Calculated properties

Task: estimate the PBEsol result for the tetragonal polymorph of Hf0.5Zr0.5O2 (P42/nmc) with 12.5% of its cation sites taken by Gd and 12.5% by Ta (σ = 0, single SQS configuration, Hf12Zr12Gd4Ta4O64) (remark: not checked against measurements; the tetragonal cell is distorted, and is tetragonal only on average).
Answer: mean optical permittivity 5.35

Q: What does r2SCAN-D4//ωB97X-D3(BJ) give for the gas-phase abstraction pathway from Al(CH3)2Cl + OH to Al(CH2)(CH3)Cl + H2O?
A: The reaction enthalpy at 298 K is -81.5 kJ/mol.

Q: What does PBEsol + dilute-defect thermodynamics with r2SCAN vibrations give for V_Si in hexagonal Si3Ti5 (space group P63/mcm) (remark: the same calculation in r2SCAN missed its lab check on diffusion in compounds)?
A: The log10 of the equilibrium concentration per lattice site at 400 °C (stoichiometric crystal) is -16.0, the log10 of the equilibrium concentration per lattice site at 400 °C (0.2 at.% excess Si) is -24.0 and the log10 of the equilibrium concentration per lattice site at 400 °C (0.2 at.% excess Ti) is -11.0.

Task: estimate the RPBE//r2SCAN+rVV10 result for the etch reaction HfF4(s) + 3 H(Me2amd)(g) → HfF(Me2amd)3(g) + 3 HF(g) (Me2amd = N,N'-dimethylacetamidinate) of periodic bulk crystal of HfF4 (space group C2/c) (remark: only r2SCAN+rVV10 has a lab check's verdict).
Answer: overall reaction energy per atom removed 2.87 eV

Q: What does r2SCAN give for As on Ge's site in diamond-cubic Ge (space group Fd-3m) (at the measured lattice, charge +1)?
A: The Bader charge of Ge (mean over 4 atoms 2.5 Å from the defect's centre) is 0.11 e and the Bader charge of Ge (mean over 12 atoms 4.0 Å from the defect's centre) is 0.00 e.

Task: estimate the CCSD(T) with measured sublimation enthalpies result for the reaction Ru(EtCp)2(g) + 37 O3(g) → Ru(s) + 14 CO2(g) + 37 O2(g) + 9 H2O(g).
Answer: reaction enthalpy at 298 K -136.09 eV

Task: estimate the rev-vdW-DF2 result for the elementary step *Al(CH3CH(CH2)CH3)F → *Al(CH3CH(CH2)CH3) + *F on the Al termination of Al3Ti(110) (remark: this method puts whole depositions too far uphill).
Answer: reaction energy (each species adsorbed separately) 0.44 eV

Q: What does r2SCAN+rVV10//rev-vdW-DF2 give for SiBr2 adsorbed on the Si-terminated NbSi2(10-12) surface (remark: the same calculation in rev-vdW-DF2 missed its lab check)?
A: The adsorption energy (negative if bound) is -2.38 eV and the formation energy (against HBr(g), SiH4(g) and H2(g)) is -2.32 eV.

Q: What does PBEsol give for Lu-doped wurtzite AlN with Lu on 16.7% of cation sites (stress-free, Al40Lu8N48 SQS supercell, one configuration, monodomain) (remark: the same calculation in r2SCAN+rVV10 missed its lab check)?
A: The piezoelectric constant d33 is 11.5 pm/V, the piezoelectric constant d31 is -4.7 pm/V, the piezoelectric constant d15 is -3.5 pm/V and the piezoelectric constant d33,f of a clamped film (along c) is 7.25 pm/V.

Task: estimate the HSE06 result for a vacancy of N in BN (space group F-43m) (charge 0, spin 1/2, about D2d symmetry, nucleus: N with 4 B at 1.53 to 1.56 Å, 1.53 Å from the atom with the most spin, mean of 8 alike).
Answer: net p spin on the atom (in its PAW sphere) 0.007 electrons

Q: What does HSE06 give for P_O in monoclinic HfO2 (O sublattice position coordinated by 3 Hf atoms, mean separation 2.08 Å, total spin magnetization 0 μB (charge state +7), 1 μB (charge state +6)) (remark: it has rearranged away from the named sites; one charge is never the lowest (negative U); an unsure charge correction; such values missed their lab check)?
A: The relaxation energy (charge +7, from the geometry of charge +6) is 2.39 eV, the Huang Rhys factor (charge +7, from the geometry of charge +6) is 65, the effective phonon energy (charge +7, along the +7/+6 configuration coordinate) is 34 meV, the relaxation energy (charge +6, from the geometry of charge +7) is 1.52 eV, the Huang Rhys factor (charge +6, from the geometry of charge +7) is 35 and the effective phonon energy (charge +6, along the +7/+6 configuration coordinate) is 39 meV.

Q: What does r2SCAN give for Mg on Cu's site at the extrinsic stacking fault on (111) in cubic Cu (space group Fm-3m)?
A: The Bader charge of Mg (on the site nearest the fault plane) is 1.59 e, the distance from Mg to its nearest atom (on the site nearest the fault plane) is 2.575 Å, the Bader charge of Mg (far from the fault) is 1.59 e, the distance from Mg to its nearest atom (far from the fault) is 2.575 Å and the relaxation volume (far from the fault) is 5.4 Å³.

Task: estimate the r2SCAN result for a free-standing 0.57 nm diameter [001] nanowire of orthorhombic NiSi (space group Pnma) (Ni6Si6 per period, 12 atoms in total) (remark: this method missed its lab check on elements' work functions; partly reconstructed from the ideal cut; magnetic here, unlike the bulk, perhaps spuriously).
Answer: work function 4.49 eV

Task: estimate the LDA on r2SCAN+rVV10 geometries result for a vacancy of N at the 180° domain wall on (10-10) in wurtzite GaN (the zigzag inversion boundary IDB*, charge +1, one defect per 99 Å² of wall) (remark: not checked against measurements; uncorrected for its images' field, which can attract the wall).
Answer: binding energy to the wall (positive if they attract) 0.251 eV and size of its energy difference between the two domains 0.000 eV

Q: What does TASK give for an In vacancy near the interface of amorphous Al2O3 on bixbyite In2O3(001) (3.7 Å into the bixbyite In2O3 from interface 1) (remark: one site in one model; the same calculation in HSE06 missed its lab check)?
A: The transition level above valence band of bixbyite In2O3 (+1/0) is 0.10 eV, the transition level above valence band of bixbyite In2O3 (0/-2) is 1.06 eV and the transition level above valence band of bixbyite In2O3 (0/-3) is 1.09 eV.

Q: What does scalar-relativistic Hartree-Fock give for a free pair of neutral carbon and potassium atoms (zero of energy at infinitely separated atoms, lowest electronic state obtained) (remark: not checked against measurements)?
A: The interaction energy (0.35 Å apart) is 795.8 eV, the interaction energy (0.4 Å apart) is 574.6 eV, the interaction energy (0.45 Å apart) is 430.7 eV, the interaction energy (0.5 Å apart) is 333.2 eV, the interaction energy (0.6 Å apart) is 207.8 eV and the interaction energy (0.7 Å apart) is 126.9 eV.

Task: estimate the r2SCAN result for an O atom (bonded to 3 Ga; 2.92 Å from the defect) at an O vacancy holding one H (charge +1; as H on metal; the missing O was bonded to 3 Ga; nearest metals Ga at 1.8 Å, Ga at 2.2 Å, Ga at 2.4 Å, Ga at 3.3 Å and Ga at 3.5 Å) in amorphous Ga-Zn oxide (Ga:Zn = 5:1) (remark: not checked against measurements; a learned potential made the glass; without the cell's charged background, about 0.2 eV higher per unit of positive charge; with the core hole its sign may differ).
Answer: initial-state O 1s binding-energy shift (relative to its element's mean in the defect-free film) 0.54 eV and initial-state O 1s binding-energy shift (relative to the same atom without the defect) -0.07 eV

Q: What does r2SCAN+rVV10 give for the band of the twist of CH2 bonded to C and N (4 modes per cell) at the reacting site after the step Hf(NEtMe)4 → Hf(NEtMe)3* + NEtMe* on bare α-quartz SiO2(0001), closed by siloxane bridges (lateral cell size 1.4 nm²) (remark: such values missed their lab check in r2SCAN+rVV10; the product may have lower forms)?
A: The harmonic wavenumber (intensity-weighted mean) is 1335 cm-1.

Task: estimate the r2SCAN+rVV10 result for antiparallel-stacked bilayer ZrSe2 (AbC CbA) (+4% equibiaxial strain, bottom-up stacking notation, uppercase anions) (remark: not checked against measurements).
Answer: energy relative to AbC AcB stacking 71.07 meV per unit cell and interlayer spacing between the facing atomic planes 3.727 Å

Q: What does HSE06 on r2SCAN geometries give for an O atom (bonded to 1 In, 1 Ga and 2 Zn at 1.85 to 2.47 Å) in a-In–Ga–Zn–O with cation ratio In:Ga:Zn = 5:1:3 (quenched, defect-free, sample ID 2) (remark: such values missed their lab check; a learned potential made the glass)?
A: The quadrupole coupling C_Q of ¹⁷O is -4.58 MHz.

Q: What does HSE06 give for Fe_i in 4H-CSi (4H polytype, charge -1, spin 1/2, about C1 symmetry, nucleus: Fe with 4 C at 1.98 to 2.02 Å and 6 Si at 2.19 to 2.27 Å, part of the defect and with the most spin) (remark: transition-metal guests' couplings missed their lab check; the orbital term is left out, and may be large)?
A: The principal ⁵⁷Fe hyperfine value (smallest in size) is 10.2 MHz, the principal ⁵⁷Fe hyperfine value (middle in size) is -24.1 MHz, the principal ⁵⁷Fe hyperfine value (largest in size) is -35.6 MHz and the core-polarization part of the isotropic ⁵⁷Fe hyperfine coupling is -31.8 MHz.

Q: What does r2SCAN give for GaAs (space group F-43m) doped with 3.4×10²⁰ cm⁻³ Zn occupying 1.56% of the Ga sublattice (non-SOC calculation, ordered array of neutral impurities, host at its undoped r2SCAN lattice constants) (remark: the same calculation in HSE06 missed its lab check)?
A: The computed change in the band gap (undoped host with as many holes in jellium) is 0.003 eV, the rise of the absorption edge (undoped host with as many holes in jellium) is 0.287 eV, the optical effective mass (undoped host with as many holes in jellium) is 0.397 m_e and the unscreened plasma energy (undoped host with as many holes in jellium) is 1.09 eV.

Task: estimate the a collision-limit estimate on ωB97M-V//PBE0-D3(BJ) result for the gas-phase reaction [ZnH2]2 → 2 ZnH2 (remark: not checked against measurements).
Answer: log10 of an upper bound on the high-pressure rate constant in s⁻¹ (200 °C) 10.5, log10 of an upper bound on the high-pressure rate constant in s⁻¹ (300 °C) 11.3 and log10 of an upper bound on the high-pressure rate constant in s⁻¹ (400 °C) 11.9

Task: estimate the r2SCAN+rVV10 result for one Ar atom in amorphous silicon oxycarbide with 9% C and no H (modelled as Si42C10O64) (at one cell's bottleneck, in a ring of 10 Si, 1 C and 9 O atoms, centred 2.33 Å from the nearest atom of the undisturbed glass, closest contact Ar to O 2.57 Å) (remark: not checked against measurements; the glass is a bond-switching model).
Answer: barrier to permeation (highest point of the easiest path through the glass, relative to the free gas) 0.90 eV, barrier to diffusion (highest point of the easiest path through the glass, relative to the lowest site) 1.17 eV and zero-point correction to the barrier to permeation 0.02 eV

Q: What does B2GP-PLYP-D3(BJ)//ωB97X-D3(BJ) give for the removal of one hydrogen atom from an isolated BH2(AsH3) molecule to leave BH(AsH3) (remark: not checked against measurements; a ground state's spin is unsure; a species has a lower, rearranged form; the neutral has a lower form)?
A: The bond dissociation energy at 0 K is 4.23 eV.

Task: estimate the r2SCAN + Landauer transport result for the asymmetric 48.6° grain boundary (2 -5 0)/(-14 -1 8) (Σ87) in bcc Mo (remark: this method missed its lab check).
Answer: specific resistance 0.893 fΩ m², mean electron reflection probability (incident from the (2 -5 0) grain) 52.4 %, mean electron reflection probability (incident from the (-14 -1 8) grain) 51.5 % and Landauer conductance per area 0.5818 ×10¹⁵ S/m²

Task: estimate the ωB97M-V//ωB97X-D3(BJ) result for the gas-phase dissociative ionization e⁻ + Mo(MeCp)(CO)(NO) → Mo(CO)(NO) + MeCp⁺ + 2 e⁻ (remark: not checked against measurements; the double hybrid and the other functionals disagree; a ground state's spin is unsure).
Answer: thermochemical threshold energy at 0 K 12.56 eV

Task: estimate the r2SCAN result for an In atom (bonded to 6 O; to 5 O without the defect; 2.04 Å from the defect) at an O vacancy holding one H (charge +1; as H on metal; the missing O was bonded to 3 In and 1 Zn; nearest metals In at 2.0 Å, In at 2.3 Å, In at 2.5 Å, Zn at 2.6 Å and Zn at 2.6 Å) in amorphous indium zinc oxide with an atomic In:Zn ratio of 1:1 (remark: not checked against measurements; a learned potential made the glass; without the cell's charged background, about 0.2 eV higher per unit of positive charge; with the core hole its sign may differ).
Answer: initial-state In 1s binding-energy shift (relative to its element's mean in the defect-free film) -0.24 eV and initial-state In 1s binding-energy shift (relative to the same atom without the defect) -0.52 eV

Task: estimate the PBEsol on rescaled r2SCAN geometries result for a free-standing 0.76 nm thick (100) film of cubic Rh (space group Fm-3m) (4 atomic planes, ordered array of 6.9 F adatoms per nm² on the upper surface) (remark: not checked against measurements).
Answer: adsorption energy per F atom (against ½ F2, negative if bound, without zero-point energy) -2.88 eV

Task: estimate the r2SCAN+rVV10 result for non-polar orthorhombic (Pbcn) HfO2 with uncompensated vacancies on 4.69% of the O sites (supercell of Hf32O61, σ_ij = 0 for all components) (remark: not checked against measurements).
Answer: energy relative to the polar Pca21 phase 101.8 meV per formula unit

Task: estimate the HSE06 on r2SCAN geometries result for an O atom (bonded to 2 In, 1 Ga and 1 Zn; to 3 In and 1 Ga without the defect; 2.75 Å from the defect) at interstitial H (charge -1; as a hydroxyl; nearest metals Zn at 2.4 Å, Ga at 2.5 Å, In at 2.7 Å, In at 2.7 Å and In at 2.7 Å) in a-In–Ga–Zn–O with cation ratio In:Ga:Zn = 2:1:3 (remark: such values missed their lab check; a learned potential made the glass; metals trap two of the electrons, and in HSE06 such forms are almost never as stable as charge +1; includes a lasting rearrangement of the glass).
Answer: quadrupole coupling C_Q of ¹⁷O 4.27 MHz

Task: estimate the LC-ωPBE-D3(BJ)/SMD//B3LYP-D4 with no outer waters result for the aqueous conversion of [SrF(H2O)7]⁺ (distorted square antiprismatic, singlet) to [SrF(H2O)5]⁺ (octahedral, singlet) (stoichiometry completed with H₂O(l)) (remark: not checked against measurements).
Answer: standard Gibbs energy change at 25 °C 4.5 kJ/mol